Simulation summary

At the DLPNO-CCSD(T)/CBS//B3LYP-D4 plus ωB97M-V/SMD solvation level, the aqueous cleavage of the Si-C bond of SiF3-CH2NH2 (a cluster model of a low-k film, as made or after a plasma) by water (3 further explicit waters, in pure water, associative path) (remark: this method missed its lab check; the change with temperature is unreliable) shows a log10 of the Eyring rate per bond in s⁻¹ (80 °C, in pure water) of -8.5 and a log10 of the Eyring rate per bond in s⁻¹ (160 °C, in pure water) of -4.6.
According to rev-vdW-DF2, the band of the bend of SH bonded to Hf and Zn (the highest in wavenumber of 4 such; one mode per cell) at the reacting site after the step S-H* + HfCl4 → S-HfCl3* + HCl on ZB ZnS(110) at a coverage of 1 H2S per top-layer Zn (2/3 as H2S*, 1/3 as SH* + H*) (A_cell = 1.2 nm²) (remark: the product may have lower forms) has a harmonic wavenumber of 638 cm-1.
According to HISS + transition-state theory with a kT/h prefactor, a regular Hf-O bond near the HfO2(100) (orthorhombic)/SiO2 (amorphous) interface (0.6 Å into the orthorhombic HfO2 from interface 1, total charge 0, reaction: Hf-O + HF → Hf-F + H-O) (remark: one path at one site in one model; not checked against measurements) has a log10 of the zero-point-corrected forward rate per second (at 125 °C) of 8.8, a log10 of the zero-point-corrected forward rate per second (at 400 °C) of 10.7, a log10 of the zero-point-corrected reverse rate per second (at 125 °C) of 5.2 and a log10 of the zero-point-corrected reverse rate per second (at 400 °C) of 8.6.
According to r²SCAN+rVV10//rev-vdW-DF2, MoCl5/Si-terminated Mo3Si(110) with an Cl precoverage of 7.4 nm⁻² (lateral cell area: 1.35 nm²) (remark: a rough estimate, and no saddle; the path's top lies elsewhere) has an energy to press the molecule through the layer, relative to the gas of 1.29 eV.